First-principles data

When CaMg2Ge (space group P4/nmm) is calculated with r2SCAN meta-GGA, the average QTAIM charge of Ca is 1.34 e, the average QTAIM charge of Mg is 0.80 e and the average QTAIM charge of Ge is -2.93 e.

We ran r2SCAN+rVV10 on InSbSe3 (space group Pnma) and found that its average QTAIM charge of In is 1.22 e, its average QTAIM charge of Sb is 1.01 e and its average QTAIM charge of Se is -0.75 e.